Simulation summary

VWRhPt (No. 47) | GAM (remark: without LO-TO splitting) | highest phonon wavenumber at q = 0 (without LO–TO splitting): 271 cm^-1